[PBE] CaNi₃B₂ (P6₂22): formation energy from the elements = -0.35 eV atom⁻¹